First-principles data

1. BaGaAlTe4 (P4/nbm), (100) surface, film 12.6 angstroms in thickness: HSE12 ionization energy 6.09 eV